First-principles data

## Ni4CuAl3 [P4/mmm]
MS0 results
electronic DOS in a window of about ±0.4 eV centered on the Fermi energy: 0.479 states/eV per atom

## LaCu10In [Pmmm]
HSE06 results
electronic DOS in a window of about ±0.4 eV centered on the Fermi energy: 0.315 states/eV per atom

## ScRh2PtB [P4/mmm], neutral rhodium-on-platinum antisite (Rh_Pt), supercell size: 30 atoms
HSE03 results
electronic DOS in a window of about ±0.4 eV centered on the Fermi energy: 0.278 states/eV per atom

## Tl2Fe3S4 [Ibam]
SCAN+rVV10 results
electronic DOS in a window of about ±0.4 eV centered on the Fermi energy: 0.644 states/eV per atom